Computed values

crystal	space group	system	functional	median free path (heat carriers) [nm]	median speed (heat carriers) [km/s]	median lifetime (heat carriers) [ps]
orthorhombic Sr2YMnS5	Cmc21, orthorhombic	300 K	r²SCAN	15	2.2	5.8
defect chalcopyrite cadmium gallium selenide	-	600 K	r2SCAN+rVV10	42	1.9	18
clinopyroxene ZnSiO3	C2/c	at 600 K	r²SCAN	1.4	2.9	0.60
hexagonal WMoTe2Se2	P-6m2, hexagonal	300 K	r2SCAN+rVV10	100	2.4	38
rutile germania	-	300 K	r²SCAN	62	4.9	12
KScTeSe	R3m	at 300 K	r2SCAN+rVV10	13	1.9	7.2
Hg2Ge2AsP3	C2	at 300 K	r²SCAN	54	1.9	29
monoclinic Sr2Mg(BO3)2	C2/m, monoclinic	600 K	r²SCAN	7.2	3.1	2.0
melilite-type Ba2MnSi2O7	-	600 K	r2SCAN+U	19	2.5	7.3
C14 TaCo2	P63/mmc	at 300 K	r²SCAN	18	2.0	11
LiMnFeO4	Imma	at 600 K	r2SCAN+U	39	3.9	8.9
A15 V3Rh	-	600 K	r²SCAN	28	2.5	13